Computed values

BaPt$_2$SnAs [No. 11] by r2SCAN meta-GGA => volume 22.9 Å³/atom
Li2SrSiTe4 [I-42m] by r²SCAN+rVV10 => energy above hull 0.0 meV/atom, cohesive energy 3.50 eV/atom, density 4.48 g/cm³, formation energy with spin-orbit coupling -0.987 eV/atom